Calculated properties

According to OFR2, MnPd3Pt2 in C2 (remark: not the ground state; doubtful: it includes the strain energy of another functional's geometry) has an energy of mixing from MnPt5 and MnPd5 in the C2/m structure of -30.63 meV/atom.